Sr2BrI3 (space group P3m1)
functional: PBE+D3(BJ)
elastic stiffness constant C$_{13}$: 8.84 GPa
elastic stiffness constant C$_{33}$: 15.27 GPa
elastic stiffness constant C$_{44}$: 5.65 GPa
ν$_{VRH}$: 0.293

LiSrP (space group P$\bar{6}$2m, #189)
functional: DFT-PBEsol
elastic stiffness constant C$_{13}$: 28.51 GPa
elastic stiffness constant C$_{33}$: 105.7 GPa
elastic stiffness constant C$_{44}$: 42.64 GPa

GeCuPF (space group P4/mmm, #123), in the unit cell of SnCuPF
functional: DFT-r2SCAN
elastic stiffness constant C$_{13}$: 30.27 GPa
elastic stiffness constant C$_{33}$: 235.1 GPa
elastic stiffness constant C$_{44}$: 30.03 GPa
ν$_{VRH}$: 0.193
aggregate compressional wave velocity V$_{P}$: 4.189 km/s
speed of sound (shear waves, polycrystal): 2.585 km/s

ZrHfN2 (space group P4/mmm), on the lattice of ZrTiN2
functional: DFT-PBE
elastic stiffness constant C$_{13}$: 148.4 GPa
elastic stiffness constant C$_{33}$: 803.9 GPa
elastic stiffness constant C$_{44}$: 127.0 GPa
ν$_{VRH}$: 0.277
aggregate compressional wave velocity V$_{P}$: 7.353 km/s
speed of sound (shear waves, polycrystal): 4.084 km/s

HfTaC2 (space group P4/mmm), on the lattice of VTaC2
functional: optB88-vdW
elastic stiffness constant C$_{13}$: 179.5 GPa
elastic stiffness constant C$_{33}$: 1088 GPa
elastic stiffness constant C$_{44}$: 224.4 GPa

Al$_{5}$P$_{2}$As$_{3}$ (space group R3m, #160)
functional: DFT-PBEsol
elastic stiffness constant C$_{13}$: 41.30 GPa
elastic stiffness constant C$_{33}$: 150.7 GPa
elastic stiffness constant C$_{44}$: 36.79 GPa
ν$_{VRH}$: 0.272
hardness (Vickers, empirical estimate): 6.322 GPa
aggregate compressional wave velocity V$_{P}$: 6.466 km/s

Y2GaAlO6 (space group P-6m2)
functional: DFT-PBEsol
elastic stiffness constant C$_{13}$: 147.7 GPa
elastic stiffness constant C$_{33}$: 264.8 GPa
elastic stiffness constant C$_{44}$: 115.8 GPa
ν$_{VRH}$: 0.306
aggregate compressional wave velocity V$_{P}$: 7.456 km/s
speed of sound (shear waves, polycrystal): 3.945 km/s

vanadium hemicarbide (space group P$\bar{3}$m1, #164)
functional: DFT-PBEsol
elastic stiffness constant C$_{13}$: 111.2 GPa
elastic stiffness constant C$_{33}$: 469.4 GPa
elastic stiffness constant C$_{44}$: 50.15 GPa
Drude ħω_p (ab-plane component): 2.405 eV
ρ$_{0λ}$ averaged over transport directions: 24.08 10⁻¹⁶ Ω m²
basal-plane ρλ: 24.98 10⁻¹⁶ Ω m²

ZnSiN2 (space group R3m)
functional: DFT-PBE
elastic stiffness constant C$_{13}$: 80.69 GPa
elastic stiffness constant C$_{33}$: 341.0 GPa
elastic stiffness constant C$_{44}$: 75.39 GPa

WMoS$_{2}$Se$_{2}$ (space group P$\bar{6}$m2, #187)
functional: DFT (LDA)
elastic stiffness constant C$_{13}$: 12.37 GPa
elastic stiffness constant C$_{33}$: 54.60 GPa
elastic stiffness constant C$_{44}$: 21.18 GPa
ν$_{VRH}$: 0.197

KBiO$_{2}$ (space group R$\bar{3}$m, #166)
functional: DFT-r2SCAN
elastic stiffness constant C$_{13}$: 44.65 GPa
elastic stiffness constant C$_{33}$: 112.5 GPa
elastic stiffness constant C$_{44}$: 34.97 GPa
ν$_{VRH}$: 0.274
aggregate compressional wave velocity V$_{P}$: 4.426 km/s
speed of sound (shear waves, polycrystal): 2.469 km/s

HgZnS$_{2}$ (space group P6$_{3}$mc, #186)
functional: PBE+D3(BJ)
elastic stiffness constant C$_{13}$: 46.12 GPa
elastic stiffness constant C$_{33}$: 122.4 GPa
elastic stiffness constant C$_{44}$: 17.65 GPa
ν$_{VRH}$: 0.355
aggregate compressional wave velocity V$_{P}$: 3.871 km/s
speed of sound (shear waves, polycrystal): 1.833 km/s